Calculated properties

Cd-doped zinc-blende ZnO (50% of cations replaced), stress-free, one quasi-random Zn24Cd24O48 cell by HSE06 on r2SCAN+rVV10 geometries (remark: this method missed its lab check) -> theoretical energy gap (counting any defect levels) 1.50 eV